Computed values

formula	system	method	remark	result
TiN(100) (clean surface)	reaction [C4H10O3Si]H* + Ru(EtCp)2 → [C4H10O3Si]Ru(EtCp)* + EtCpH (Ru(EtCp)2 = bis(ethylcyclopentadienyl)ruthenium) at a full inhibitor layer of butyltrihydroxysilane (bound by Si(nBu)(OH)3 → SiC4H11O3* + ½ H2; 5.6 per nm²), surface cell area 1.78 nm², p = 10 Pa	transition-state theory on optB88-vdW//r2SCAN+rVV10	not checked against measurements; from a constrained structure, not a true saddle; with estimated vibrations	log10 γ (γ = reaction probability per collision) at 250 °C -82.9
bare W(110)	reaction MoCl5 → MoCl4* + Cl* at a full inhibitor layer of hexanethiol (bound by HexSH → C6H13S* + ½ H2; 6.1 per nm²), 1.48 nm² cell, gas at 10 Pa	transition-state theory on optB88-vdW//r2SCAN+rVV10	not checked against measurements; each molecule is taken to wait as the bound ion; from a constrained structure, not a true saddle; the inhibitors move aside, over an unknown barrier; the top may be a constrained point on the way into the layer; with estimated vibrations	log10 γ (γ = reaction probability per collision) at 400 °C -26.1